crystal  case  method  remark  log10 of the reactive sticking coefficient at 300 °C, neglecting site blocking by the layer
decomposition of surface-bound RuO$_{3}$ to surface-bound RuO$_{2}$ and O on Ru(0001) with 7.9 coadsorbed CO per nm²  supercell area of 1.02 nm²  harmonic transition-state theory on r2SCAN+rVV10//rev-vdW-DF2  the same calculation in rev-vdW-DF2 missed its lab check on clean surfaces' barriers; any barrier to entering the layer is left out  0.0